Simulation summary

* NiZn$_{5}$ [No. 155]: HSE06 hybrid DFT density of states within about 0.2 eV of the Fermi energy 0.258 states/eV per atom
* V3S5Se [P3m1], on the lattice of Mo3S5Se: rVV10 density of states within about 0.2 eV of the Fermi energy 0.432 states/eV per atom, spin polarization near E$_{F}$ -64.25 %, maximum atom-resolved spin moment 0.830 μB
* Ti$_{3}$Ir$_{2}$CuGa$_{2}$Al [No. 38]: r2SCAN+SOC density of states within about 0.2 eV of the Fermi energy 0.406 states/eV per atom
* Ti$_{3}$Mo$_{2}$Cu [No. 123]: optB88-vdW density of states within about 0.2 eV of the Fermi energy 1.133 states/eV per atom